Formula & Space group & System & Theory & Remark & Result \\
\hline
CuS & F-43m & - & DFT (r2SCAN) & - & RMS Fermi velocity v$_F$,rms 5.28 10⁵ m/s; plasma energy along the a direction 5.91 eV; intraband plasma frequency for b-axis polarisation 5.91 eV; Drude plasma frequency for E ∥ c 5.91 eV \\
LiScNiSi & F-43m & (100) surface, no spin & DFT (r2SCAN) & may be polar & surface energy σ 1.66 J/m² \\
tetragonal Sn$_2$CdMgP$_4$ & No. 82 & (312) surface & r²SCAN+rVV10 & may be polar & surface energy σ 1.00 J/m² \\
trigonal Al$_2$GaNi$_2$ & No. 164 & - & DFT (r2SCAN) & - & volumetric mass density 5.91 g/cm^3; E$_{hull}$ (compound itself excluded from the hull) 10 meV/atom; cohesive energy E$_c$ 4.43 eV atom⁻¹; density of states at the Fermi level 0.25 per eV per atom \\
orthorhombic Cs$_2$NO$_3$Br & No. 62 & (010) surface & r²SCAN+rVV10 & perhaps lowered by a distortion & surface energy σ 0.27 J/m² \\
tetragonal WVTi$_2$C$_4$ & No. 119 & - & DFT (r2SCAN) & - & volumetric mass density 7.98 g/cm^3; E$_{hull}$ (compound itself excluded from the hull) 63 meV/atom; cohesive energy E$_c$ 7.20 eV atom⁻¹; density of states at the Fermi level 0.35 per eV per atom \\
tetragonal V$_2$BiLaO$_8$ & No. 82 & - & hybrid DFT (HSE06) & - & calculated smallest valence-to-conduction band separation at the same k-point 4.01 eV; calculated E$_g$ (with SOC) 3.60 eV \\
monoclinic W$_2$LaTlO$_8$ & No. 15 & - & r²SCAN+rVV10 & - & magnetic moment per atom 0.00 μ_B/atom \\
orthorhombic Be$_2$GeO$_4$ & No. 31 & - & DFT (r2SCAN) & - & magnetic moment per atom 0.00 μ_B/atom \\
monoclinic Na$_6$Ho$_8$O$_{18}$ & No. 14 & - & r²SCAN0 & 4f levels left out & calculated electronic band gap 6.05 eV \\
monoclinic TiAlYO$_5$ & No. 15 & - & DFT (r2SCAN) & - & average volume per atom 11.7 Å3/atom \\
orthorhombic Ba$_5$O$_3$Se$_2$ & No. 71 & - & r²SCAN+rVV10 with the gap of HSE06, with independent particles & - & Im(ñ) of the film at 193 nm 1.17; film refractive index at 193 nm 2.42 \\